Computed values

formula & space group & case & method & remark & result \\
\hline
rutile TiO2 & - & S(O) center, 1 in 16 & r2SCAN & - & unit-cell edge length a 4.766 Å; c-axis length 2.975 Å; doped-site bond distance d_avg, averaged over the 3 nearest neighbours 2.313 Å; relative change in mean atomic volume 7.912 % \\
Ni2Al5 & #194 & Ag(Ni) center (9-fold site), 1 in 8 & LDA & doubtful: it includes the strain energy of another functional's geometry & energy of substitution 2.40 eV \\
NaCl-type YAs(001) surface & - & 17.5 Å film & MACE-MPA-0 (machine-learned potential) & - & surface energy γ 0.73 J/m² \\
TiS3 & - & neutral V(S) center (3-fold site) in a sheet, 32-atom cell & HSE06 & doubtful & ionization potential 6.09 eV \\